## MgSnO$_2$ (Pm, no. 6), neutral interstitial tin, relative to the pure elements, supercell of 24 atoms
vdW-DF results
remark: doubtful: it includes the strain energy of another functional's geometry
ΔE$_f$: 1.97 eV

## ordered NiGe$_{0.5}$Si$_{0.5}$ (P2$_1$/m, no. 11)
DFT (PBEsol) results
cell volume per atom: 12.5 Å³ per atom

## Ag$_4$WO$_4$(001) slab (I4/mmm, no. 139), 9.7 Å slab
DFT (PBE) results
theoretical minimum direct band gap: 1.413 eV

## zinc-blende SnC, aluminum substitutional on tin, 1 of 16 replaced
MACE-MPA-0+D3(BJ) (machine-learned potential) results
energy of substitution: -1.18 eV

## A15 Mo$_3$Os (Pm-3n, no. 223), gold substitutional on osmium, 1 of 8 replaced
r²SCAN+rVV10 results
remark: doubtful: it includes the strain energy of another functional's geometry
energy of substitution: 0.86 eV

## HfTa$_2$C$_3$(10-10) slab (P-3m1, no. 164), 5.5 Å slab
DFT (PBEsol) results
specific surface energy: 4.10 J m-2

## GaB$_2$As$_3$ (P3m1, no. 156), zinc substitutional on boron (site 1 of 4), 1 of 16 replaced
PBE+D3(BJ) results
remark: doubtful: it includes the strain energy of another functional's geometry
energy of substitution: -0.27 eV

## zinc-blende BP(110) slab, 7.9 Å slab
DFT (PBE) results
ionisation energy: 5.69 eV

## Mn$_4$S$_5$O$_3$ (Pm, no. 6)
PET-OMat-S (machine-learned potential) results
remark: not the ground state
bulk modulus B: 45 GPa

## ordered GaSe$_{0.25}$S$_{0.75}$ (Cm, no. 8), two-dimensional crystal, 3-layer stack
PBE+D3(BJ) results
cleavage energy E$_{cl}$: 0.30 J m-2

## Y3InN4 (Pmmm), neutral Cu interstitial, 32-atom cell
DFT (PBEsol) results
maximum host-atom displacement Δr$_{max}$: 0.759 Å

## Ge2TiSiN4O2 (P1)
HSEsol results
remark: doubtful: it includes the strain energy of another functional's geometry
alloy formation enthalpy from the P21 parent compounds GeSiN$_2$O and GeTiN$_2$O: 17.84 meV/atom

## LiCu$_3$ (Pm-3m, no. 221)
DFT (PBEsol) results
formation enthalpy: -0.01 eV atom⁻¹

## ordered In$_{0.5}$Al$_{0.5}$Sb (R3m, no. 160), biaxially strained by +0.75% in the (0001) plane ({111} in cubic notation)
DFT (PBEsol) results
unit cell dimension a: 4.518 Å
c: 21.87 Å

## W$_2$MoS$_3$Se$_3$ (Cm, no. 8), two-dimensional crystal, 1 ML
vdW-DF2 results
theoretical minimum direct band gap: 1.358 eV

## bcc In(111) slab, 7.7 Å slab
DFT (PBE) results
WF: 3.83 eV
experiment: In (I4/mmm): work function 4.1 eV